When a Si atom (bonded to 4 Cl, and to O of the surface) of intact adsorbed SiCl4 on hydroxylated monoclinic HfO2(001) surface (7.6 bridging OH/nm²) (surface coverage 0.95 nm⁻²) is calculated with r2SCAN+rVV10, the shortest Si–Cl bond is 2.06 Å, the longest Si–Cl bond is 2.35 Å, the Si(adsorbate)-O(surface) bond distance is 1.64 Å and the perpendicular height above the outermost heavy atom of the adsorbate-free substrate is 1.5 Å.